{"compound": "film of δ-Ni2Si(101) on hexagonal WS2(0001)", "method": "r2SCAN+rVV10", "remark": "this method failed a lab check: work of separation", "interface separation energy [J/m²]": 0.955}
{"compound": "monolayer SnSe2 on As(0001)", "method": "r2SCAN+rVV10 with HSE06 band edges", "remark": "this method failed a lab check: a barrier's change between two contacts, against spectra", "Ec − EF at the interface [eV]": 0.0601, "EF − Ev at the interface [eV]": 1.37}
{"compound": "hexagonal SrCuAs(11-20) covered by trigonal Sc2C(10-10), fit 3", "method": "r2SCAN+rVV10 with HSE06 band edges", "remark": "this method failed a lab check: a barrier's change between two metals on one substrate", "Ec − EF at the interface [eV]": 0.447, "EF − Ev at the interface [eV]": 0.0776}
{"compound": "Pt(001) on LaAlO3(11−20) (rhombohedral perovskite structure)", "method": "r2SCAN+rVV10", "interface spacing [angstrom]": 1.90}
{"compound": "trigonal MgO2H2(0001)/cubic Rb2Te(111) stack", "method": "r2SCAN+rVV10 with HSE06 band edges", "valence band offset Ev(MgO2H2) − Ev(Rb2Te) [eV]": -2.15, "conduction band offset Ec(MgO2H2) − Ec(Rb2Te) [eV]": 1.87}
{"compound": "film of A15 Cr3Si(100) on rock-salt TbN(100)", "method": "r2SCAN+rVV10", "remark": "this method failed a lab check: work of separation", "interface separation energy [J/m²]": 2.47}
{"compound": "film of cubic HfRu(110) on orthorhombic Ag2SiO3(010)", "method": "r2SCAN+rVV10", "remark": "this method failed a lab check: work of separation", "interface separation energy [J/m²]": 3.03}
{"compound": "film of B2 PrMg(110) on orthorhombic KNbO3(010)", "method": "r2SCAN+rVV10", "shortest distance across the interface [angstrom]": 2.09, "interface dipole Δ [eV]": -0.636}